Calculated properties

r2SCAN run on SrCaAg2 [Amm2] finished: daylight through a 10 nm film = 43 %, width of hyperbolic range = 0.00 eV, mean interband ε2 from 800 to 2500 nm = 27
r2SCAN+rVV10 run on RaLaBr4 [C2/c] finished: daylight through a 10 nm film = 87 %, width of hyperbolic range = 0.77 eV, mean interband ε2 from 800 to 2500 nm = 0.51